Task: estimate the ωB97M-V/C-PCM//B3LYP-D4 with no outer waters and a literature proton hydration energy result for H⁺ release from aqueous [Ga(C₆H₄O₂)(H₂O)₄]⁺ to form dissolved [Ga(C₆H₄O₂)(OH)(H₂O)₃] (ligand, in any protonation state: catecholate) (remark: the same calculation in ωB97M-V/SMD missed its lab check).
Answer: acid ionization constant (pK_a) at 25 °C -2.8

Q: What does PBE0-D3(BJ)/SMD//B3LYP-D4 with 12 explicit outer waters give for the aqueous equilibrium [TeO(HO2)(OH)4]⁻ ⇌ [TeO2(HO2)(OH)3]²⁻ + H⁺ (ligand, in any protonation state: peroxide) (remark: the same calculation in ωB97M-V/SMD missed its lab check; the method's mean absolute error on like measurements is 2.2 log units)?
A: The acid ionization constant (pK_a) at 25 °C is 8.7.

Task: estimate the PBE0-D3(BJ)/SMD//B3LYP-D4 with 12 explicit outer waters result for the aqueous acid–base equilibrium [Sb(C₂H₃O₂)(OH)₂(H₂O)] ⇌ H⁺ + [Sb(C₂H₃O₂)(OH)₃]⁻ (ligand, in any protonation state: acetate) (remark: the same calculation in ωB97M-V/SMD missed its lab check; the method's mean absolute error on like measurements is 2.2 log units).
Answer: acid ionization constant (pK_a) at 25 °C 5.5

Task: estimate the r2SCAN-D4/SMD//B3LYP-D4 with 12 explicit outer waters result for the aqueous equilibrium [WO2Cl2(OH)(H2O)]⁻ ⇌ [WO2Cl2(OH)2]²⁻ + H⁺ (remark: the same calculation in ωB97M-V/SMD missed its lab check; the method's mean absolute error on like measurements is 2.6 log units).
Answer: acid ionization constant (pK_a) at 25 °C -0.4

Task: estimate the PBE0-D3(BJ)/SMD//B3LYP-D4 with no outer waters and a literature proton hydration energy result for the aqueous equilibrium [Cr(OH)(H2O)4]⁺ ⇌ [Cr(OH)2(H2O)3] + H⁺ (remark: the same calculation in ωB97M-V/SMD missed its lab check; the method's mean absolute error on like measurements is 4.1 log units).
Answer: acid ionization constant (pK_a) at 25 °C 12.3

Q: What does PBE0-D3(BJ)/SMD//B3LYP-D4 with 12 explicit outer waters give for the aqueous equilibrium C4H15N3²⁺ ⇌ C4H14N3⁺ + H⁺ (ligand, in any protonation state: diethylenetriamine) (remark: the method's mean absolute error on like measurements is 1.6 log units)?
A: The acid ionization constant (pK_a) at 25 °C is 7.6.

Task: estimate the PBE0-D3(BJ)/SMD//B3LYP-D4 with 12 explicit outer waters result for H⁺ release from aqueous [VOF₂(H₂O)₃]⁺ to form dissolved [VOF₂(OH)(H₂O)₂] (remark: the same calculation in ωB97M-V/SMD missed its lab check; the method's mean absolute error on like measurements is 2.2 log units; a species may have a lower form).
Answer: acid ionization constant (pK_a) at 25 °C 0.4

Task: estimate the ωB97M-V/C-PCM//B3LYP-D4 with no outer waters and a literature proton hydration energy result for the uptake of one H₂O molecule by [Ge(C₃H₃O₄)(OH)₃](aq) yielding [Ge(C₃H₂O₄)(OH)₃(H₂O)]⁻(aq) plus H⁺(aq) (ligand, in any protonation state: malonate) (remark: the same calculation in ωB97M-V/SMD missed its lab check).
Answer: acid ionization constant (pK_a) at 25 °C 2.2